{"formula": "tetragonal Ta7Ni", "sg": "I4/mmm", "xc": "rSCAN", "reflectance at 589 nm [%]": 63.44, "refractive index at 589 nm": 2.745, "extinction coefficient at 589 nm": 4.001, "refractive index at 193 nm": 1.621, "extinction coefficient at 193 nm": 3.003}
{"formula": "monoclinic CoNiC2", "sg": "Pm", "xc": "DFT-PBEsol", "reflectance at 589 nm [%]": 57.94, "refractive index at 589 nm": 2.639, "extinction coefficient at 589 nm": 3.443, "refractive index at 193 nm": 2.173, "extinction coefficient at 193 nm": 2.028}